Pd-Ag-Al compound Pd2Ag2Al (space group No. 139), +1.5% shear, axes [100] and [001] by PET-OMat-S (machine-learned potential) → lowest optical phonon frequency at Γ (imaginary shown as negative) 78.71 cm⁻¹
fluorite-type AuIn2, -0.8% [111] uniaxial strain by r2SCAN meta-GGA → lowest optical phonon frequency at Γ (imaginary shown as negative) 114.8 cm⁻¹
Na2S3Si (space group No. 36) by MACE-MPA-0 (machine-learned potential) → lowest optical phonon frequency at Γ (imaginary shown as negative) 65.13 cm⁻¹
Ta2AgF12 (space group P-1) by rVV10 → lowest optical phonon frequency at Γ (imaginary shown as negative) 45.95 cm⁻¹
Co2Al2Si (space group P-3m1) by MACE-MPA-0 (machine-learned potential) → lowest optical phonon frequency at Γ (imaginary shown as negative) 198.5 cm⁻¹
HgSeTe3Zn3 (space group No. 160), pressurized to 1 GPa by Stillinger-Weber (force field) → lowest optical phonon frequency at Γ (imaginary shown as negative) 35.61 cm⁻¹
Ti-Nb-Mo compound TiNb2Mo3 (space group No. 35), (100) in-plane biaxial strain of +1.2% by r2SCAN meta-GGA → lowest optical phonon frequency at Γ (imaginary shown as negative) 64.65 cm⁻¹
barium cadmium fluoride (BaCdF4) (space group No. 36) by PET-MAD-S 1.6 (machine-learned potential) → lowest optical phonon frequency at Γ (imaginary shown as negative) 61.03 cm⁻¹
Br2HY (space group No. 194), (0001) in-plane biaxial strain of +2.4% by HSE06+D3 → lowest optical phonon frequency at Γ (imaginary shown as negative) 12.89 cm⁻¹
tantalum aluminum germanide (Ta4AlGe) (space group No. 97) by HSE06 hybrid DFT → lowest optical phonon frequency at Γ (imaginary shown as negative) 99.30 cm⁻¹
MnP-type palladium monosilicide, (001) in-plane biaxial strain of -3% by HSE06 hybrid DFT → lowest optical phonon frequency at Γ (imaginary shown as negative) 101.9 cm⁻¹
GeMg4Mn4Si3 (space group No. 107), +0.5% [110] uniaxial strain by r2SCAN meta-GGA (remark: not the ground state; doubtful: the cells may be in different spin or electronic states, so their differences needn't come from the stated change) → lowest optical phonon frequency at Γ (imaginary shown as negative) 124.8 cm⁻¹
B1 scandium monoselenide, +1.5% (110) biaxial strain, out-of-plane dimension fixed by r2SCAN meta-GGA → lowest optical phonon frequency at Γ (imaginary shown as negative) 214.8 cm⁻¹
palladium nickel germanide (PdNi2Ge4) (space group No. 166) by MACE-MPA-0 (machine-learned potential) → lowest optical phonon frequency at Γ (imaginary shown as negative) 78.73 cm⁻¹
Ti2RuZn (space group P4/mmm), +2% uniaxial strain along [001] by HSE06 hybrid DFT → lowest optical phonon frequency at Γ (imaginary shown as negative) 152.8 cm⁻¹
MgHfAs2 (space group R-3m) by SevenNet-l3i5 (machine-learned potential) → lowest optical phonon frequency at Γ (imaginary shown as negative) 105.2 cm⁻¹
Ti-Ag compound TiAg3 (space group No. 194) by MACE-MPA-0 (machine-learned potential) → lowest optical phonon frequency at Γ (imaginary shown as negative) 61.51 cm⁻¹
AlB2GaP4 (space group No. 38), (001) in-plane biaxial strain of -3% by vdW-DF2 → lowest optical phonon frequency at Γ (imaginary shown as negative) 108.4 cm⁻¹
L10 FeNi by DFT-LDA → lowest optical phonon frequency at Γ (imaginary shown as negative) 215.1 cm⁻¹
cubic AlCs2F6Na, +2% (001) biaxial strain, out-of-plane dimension fixed by HSE06 hybrid DFT → lowest optical phonon frequency at Γ (imaginary shown as negative) 74.79 cm⁻¹
SrCaRh4Sn4 (space group Cmmm) by r2SCAN meta-GGA → lowest optical phonon frequency at Γ (imaginary shown as negative) 54.21 cm⁻¹
MnP-type tungsten phosphide, +2% (010) biaxial strain, out-of-plane dimension fixed by DFT (PBEsol) → lowest optical phonon frequency at Γ (imaginary shown as negative) 113.2 cm⁻¹
vanadium sulfide (V2S) (space group No. 129) by r2SCAN+D3(BJ) → lowest optical phonon frequency at Γ (imaginary shown as negative) 83.52 cm⁻¹
titanium aluminum selenide (TiAlSe) (space group No. 129) by HSE06 hybrid DFT → lowest optical phonon frequency at Γ (imaginary shown as negative) 115.3 cm⁻¹
lutetium yttrium gallium nitride (Lu3Y2GaN6) (space group No. 187) by DFT (PBEsol) → lowest optical phonon frequency at Γ (imaginary shown as negative) 72.28 cm⁻¹
Ag2HgS3SeSn (space group No. 8), +1% [010] uniaxial strain by BEEF-vdW → lowest optical phonon frequency at Γ (imaginary shown as negative) 19.35 cm⁻¹
manganese thiogallate (space group No. 82), +3% (001) biaxial strain, out-of-plane dimension fixed by DFT (PBEsol) → lowest optical phonon frequency at Γ (imaginary shown as negative) 100.5 cm⁻¹
B3N2P (space group No. 44) by MACE-MPA-0 (machine-learned potential) → lowest optical phonon frequency at Γ (imaginary shown as negative) 273.4 cm⁻¹
sodium manganese selenide (NaMnSe2) (space group No. 119) by r2SCAN meta-GGA → lowest optical phonon frequency at Γ (imaginary shown as negative) 62.47 cm⁻¹
MnCo4InGa2 (space group Pmmm) by SevenNet-l3i5 (machine-learned potential) (remark: doubtful: it relaxed to a cell whose proportions differ from the given one's by over 8%) → lowest optical phonon frequency at Γ (imaginary shown as negative) 59.93 cm⁻¹
Ag2SI4 (space group I4/m) by r2SCAN meta-GGA → lowest optical phonon frequency at Γ (imaginary shown as negative) 32.33 cm⁻¹, ⟨ε∞⟩ 6.626, long-wavelength index of refraction (isotropic average) 2.574
Pb2SnSTe2 (space group P3m1), +0.8% biaxial strain in the (0001) plane by r2SCAN meta-GGA → lowest optical phonon frequency at Γ (imaginary shown as negative) -28.69 cm⁻¹